First-principles data

CdMo6S8 (space group R-3) / DFT-r2SCAN / CIELAB a* − b* 8
Sn$_2$CuLi$_2$ (space group No. 164) / DFT-r2SCAN / CIELAB a* − b* 17
C15 Al$_2$Ca / DFT-r2SCAN / CIELAB a* − b* 17
SnPt$_2$Mg$_2$ (space group No. 156) / DFT-r2SCAN / CIELAB a* − b* -1